Calculated properties

- K2YO6Br in Fm-3m: MACE-MPA-0 (machine-learned potential) Voigt–Reuss–Hill shear modulus 59.61 GPa, E_VRH 149.8 GPa, C11 215.0 GPa, C12 46.35 GPa, C44 47.13 GPa, VRH Poisson's ratio 0.257
- In2Ga5P3As4 in R3m: PET-OMAD-S (machine-learned potential) Voigt–Reuss–Hill shear modulus 33.84 GPa, E_VRH 86.60 GPa, C11 116.5 GPa, C12 42.79 GPa, C13 35.03 GPa, C33 130.1 GPa